Simulation summary

tetragonal NiPd₂Fe (space group P4/mmm) by LDA → density of states within about 0.4 eV of the Fermi level 1.091 states/eV per atom, spin polarisation near the Fermi level -60.25 %, largest spin moment on one atom 3.043 μB
AlB2-type TiB2 (space group P6/mmm), Re substituting for Ti, 1 in 8 by PBEsol → density of states within about 0.4 eV of the Fermi level 0.244 states/eV per atom
trigonal Au₆CuInSn₈ (space group P3̄m1) by optB88-vdW (remark: doubtful) → density of states within about 0.4 eV of the Fermi level 0.357 states/eV per atom
tetragonal CaPdPtGe₂ (space group I4̄m2), neutral missing Ge atom (VGe), supercell of 25 atoms by HSE06 → density of states within about 0.4 eV of the Fermi level 0.335 states/eV per atom
Co5Pt2Ni (space group R3m), Cu substituting for Co (site 3 of 5), 20% Cu by v2-sregTM → density of states within about 0.4 eV of the Fermi level 0.997 states/eV per atom, spin polarisation near the Fermi level -61.57 %, net spin moment of the cell 8.24 μB, largest spin moment on one atom 1.916 μB
hexagonal CaCo₃B₂ (space group P6/mmm), Lu atom occupying a Ca lattice site (LuCa), 1 of 6 replaced by PBEsol → density of states within about 0.4 eV of the Fermi level 0.525 states/eV per atom
tetragonal La₂AgCu₄Ge₃ (space group P4̄m2), Zn atom occupying a Ge lattice site (ZnGe) (4-fold site), 1 of 12 replaced by r²SCAN+SOC → density of states within about 0.4 eV of the Fermi level 0.386 states/eV per atom
monoclinic Pt₅NiGe₃ (space group Cm) by mBEEF → density of states within about 0.4 eV of the Fermi level 0.278 states/eV per atom
Pd2Au12AlIn (space group Cmmm) by WC → density of states within about 0.4 eV of the Fermi level 0.337 states/eV per atom
triclinic V₃Cr₆Mo₃Ge₄ (space group P1) by HSE06 → density of states within about 0.4 eV of the Fermi level 0.448 states/eV per atom
Fe3Co4Ni5 (space group P2/m), Pt substituting for Ni (site 1 of 3), 1 in 10 by r2SCAN → density of states within about 0.4 eV of the Fermi level 0.650 states/eV per atom, spin polarisation near the Fermi level -58.45 %, net spin moment of the cell 38.29 μB, largest spin moment on one atom 3.092 μB
monoclinic Zr₃Ni₈Al (space group Cm), neutral missing Ni atom (VNi) (site 1 of 4), supercell of 36 atoms by HSE06 → density of states within about 0.4 eV of the Fermi level 0.497 states/eV per atom
tetragonal YPd₄P₂ (space group P4₂/mnm) by r2SCAN → density of states within about 0.4 eV of the Fermi level 0.563 states/eV per atom
orthorhombic FeSc₂Ge₂ (space group Immm) by r2SCAN → density of states within about 0.4 eV of the Fermi level 0.687 states/eV per atom, spin polarisation near the Fermi level -23.34 %, largest spin moment on one atom 2.560 μB
C15 NbCr2 (space group Fd-3m) by rev-vdW-DF2 → density of states within about 0.4 eV of the Fermi level 1.158 states/eV per atom
cubic Nb₃Au (space group Pm3̄n), Zr atom occupying an Au lattice site (ZrAu), dopant: Zr, 25% by MGGAC → density of states within about 0.4 eV of the Fermi level 1.040 states/eV per atom
tetragonal SrPd₂ZnGa (space group I4̄m2), neutral missing Sr atom (VSr), supercell of 25 atoms by OFR2 → density of states within about 0.4 eV of the Fermi level 0.422 states/eV per atom
La4Si3 (space group I-43d), neutral N interstitial, 28-atom cell by r2SCAN → density of states within about 0.4 eV of the Fermi level 0.506 states/eV per atom
Hf6PtGe2 (space group P31m), Ag substituting for Pt, 1 in 6 by r2SCAN → density of states within about 0.4 eV of the Fermi level 0.770 states/eV per atom
Mg5Zn3 (space group P63/mcm), neutral H interstitial, 32-atom cell by r²SCAN-L → density of states within about 0.4 eV of the Fermi level 0.330 states/eV per atom
monoclinic Ag₂ZnF₅ (space group Cc), Hg atom occupying a Zn lattice site (HgZn), 1 of 4 replaced by PBEsol (remark: doubtful: the average over energy may be far from the value at the Fermi level itself, and can even change the other way) → density of states within about 0.4 eV of the Fermi level 0.449 states/eV per atom
tetragonal Co₂Ni₃Si₁₀ (space group I4/mmm), Ge atom occupying a Si lattice site (GeSi) (site 1 of 3), dopant: Ge, 10% by PBEsol → density of states within about 0.4 eV of the Fermi level 0.190 states/eV per atom
TiWPt2Si4 (space group P4/mmm), neutral Ti-on-Pt antisite (next to 2 Pt, 8 Si and 4 W), 32-atom cell by r²SCAN-L → density of states within about 0.4 eV of the Fermi level 0.555 states/eV per atom
tetragonal LaCoBN (space group P4/nmm), C atom occupying a B lattice site (CB), 1 of 8 replaced by mBEEF → density of states within about 0.4 eV of the Fermi level 0.179 states/eV per atom
orthorhombic Nb₂RuPd₅ (space group Pbam), neutral O interstitial (Oᵢ), supercell of 32 atoms by HSE06 → density of states within about 0.4 eV of the Fermi level 0.274 states/eV per atom
cubic IrSn₂ (space group Fm3̄m), Co atom occupying an Ir lattice site (CoIr), 1 of 8 replaced by LDA → density of states within about 0.4 eV of the Fermi level 0.484 states/eV per atom
tetragonal RhPt₃Zn₄ (space group P4/mmm), Pd atom occupying a Pt lattice site (PdPt) (site 2 of 3), dopant: Pd, 16.7% by AM05 → density of states within about 0.4 eV of the Fermi level 0.256 states/eV per atom
rhombohedral Zr₅S₈ (space group R3̄m), Cl atom occupying a S lattice site (ClS) (4-fold site), 1 of 32 replaced by PBEsol → density of states within about 0.4 eV of the Fermi level 0.404 states/eV per atom
HfZr3N2 (space group Amm2), O substituting for N (next to 1 Hf and 5 Zr), 1 in 8 by HSE06 → density of states within about 0.4 eV of the Fermi level 0.340 states/eV per atom
trigonal Zr₃S₃Se₂Te (space group P3m1) by LDA (VWN) → density of states within about 0.4 eV of the Fermi level 0.252 states/eV per atom
rhombohedral LiFePb₂O₆ (space group R3), neutral missing O atom (VO) (next to 1 Fe and 1 Li), supercell of 40 atoms by BEEF-vdW → density of states within about 0.4 eV of the Fermi level 0.299 states/eV per atom, spin polarisation near the Fermi level -53.49 %, net spin moment of the cell 8.098 μB, largest spin moment on one atom 2.696 μB
tetragonal Hf₃Sc₃Ru₄Ga₂ (space group I4/mmm) by HISS → density of states within about 0.4 eV of the Fermi level 0.173 states/eV per atom, energy of mixing from Sc3Ru2Ga and Hf3Ru2Ga in the P4/mmm structure -96.91 meV/atom